At the r2SCAN+rVV10 level, an Al atom (bonded to 2 C and Cl, and to O of the surface) of intact adsorbed AlMe2Cl on hydroxylated m-HfO2(-111) with terminal and bridging OH coverages of 2.3 and 2.3 nm⁻² (coverage 0.76 per nm²) shows a shortest Al–C bond of 1.95 Å, a maximum Al–C bond length of 1.98 Å, a bond length d(Al-Cl) of 2.27 Å, an Al(adsorbate)-O(surface) bond distance of 1.82 Å and a height relative to the topmost heavy atom of the surface before adsorption of 1.3 Å. According to r2SCAN+rVV10, an Al atom (bonded to 2 C and Cl, and to O of the surface) of intact adsorbed AlMe2Cl on amorphous InGaZnO4 with a surface OH density of 6.9 nm⁻² (coverage 0.86 per nm²) (remark: one small patch, and a learned potential made the glass; the surface is metastable, as it has a lower form; a bond of the surface opens) has a shortest Al–C bond of 1.95 Å, a maximum Al–C bond length of 1.97 Å, a bond length d(Al-Cl) of 2.30 Å, an Al(adsorbate)-O(surface) bond distance of 1.82 Å and a height relative to the topmost heavy atom of the surface before adsorption of 1.3 Å. At the r2SCAN+rVV10 level, an Al atom (in C2H6Al; bonded to 2 C, and to 4 W of the surface) of reacted AlMe2Cl (split into C2H6Al (on W) and Cl (on W)) on bare W(110) slab (coverage 0.88 per nm²) (remark: other products may be lower) shows a shortest Al–C bond of 1.96 Å, a maximum Al–C bond length of 2.06 Å, a min. Al-W bond length (to surface) of 2.66 Å, a longest Al–W bond length to the surface of 3.20 Å and a height relative to the topmost heavy atom of the surface before adsorption of 2.2 Å. According to r2SCAN+rVV10, an Al atom (bonded to 2 C and Cl, and to F of the surface) of intact adsorbed AlMe2Cl on amorphous Al2O3 surface at a coverage of 7.2 F atoms per nm² (coverage 0.90 per nm²) (remark: one small patch, and a learned potential made the glass; the surface is metastable, as it has a lower form; a bond of the surface opens) has a shortest Al–C bond of 1.93 Å, a maximum Al–C bond length of 1.94 Å, a bond length d(Al-Cl) of 2.34 Å, an Al(adsorbate)-F(surface) bond distance of 1.84 Å and a height relative to the topmost heavy atom of the surface before adsorption of 1.4 Å. At the r2SCAN+rVV10 level, an Al atom (in C4H10Al; bonded to 2 C, and to O of the surface) of reacted AlEt3 (split into C4H10Al (on O) and C2H5 (on Si)) on SiO2 (amorphous, Si-CH3 coverage 4.1 nm⁻²) (coverage 0.69 per nm²) (remark: one small patch, and a learned potential made the glass; other products may be lower) shows a shortest Al–C bond of 1.95 Å, a maximum Al–C bond length of 1.96 Å, an Al(adsorbate)-O(surface) bond distance of 1.70 Å and a height relative to the topmost heavy atom of the surface before adsorption of 1.1 Å. At the r2SCAN+rVV10 level, an Al atom (bonded to 2 C and Cl, and to N of the surface) of intact adsorbed AlMe2Cl on bare TiN(100) (coverage 0.86 per nm²) shows a shortest Al–C bond of 1.97 Å, a maximum Al–C bond length of 1.99 Å, a bond length d(Al-Cl) of 2.23 Å, an Al(adsorbate)-N(surface) bond distance of 1.92 Å and a height relative to the topmost heavy atom of the surface before adsorption of 2.0 Å. At the r2SCAN+rVV10 level, an Al atom (bonded to 2 C and Cl, and to N of the surface) of intact adsorbed AlMe2Cl on pristine AlN (10-10) facet (coverage 1.08 per nm²) (remark: at best metastable, as a reacted form is lower) shows a shortest Al–C bond of 1.94 Å, a maximum Al–C bond length of 2.27 Å, a bond length d(Al-Cl) of 2.36 Å, an Al(adsorbate)-N(surface) bond distance of 1.82 Å and a height relative to the topmost heavy atom of the surface before adsorption of 1.8 Å.